First-principles data

| Formula | Symmetry | Theory | Bulk modulus [GPa] |
|---|---|---|---|
| Hf2 Rh1 V1 | No. 141 | MACE-MPA-0 (machine-learned potential) | 134 |
| In2GaAl3P6 | P3m1 | PET-OMat-S (machine-learned potential) | 72 |
| Al9 Nb1 Ta1 Ti1 | No. 42 | MACE-MPA-0 (machine-learned potential) | 150 |
| Ga2 Li1 | No. 225 | GGA-PBE | 35 |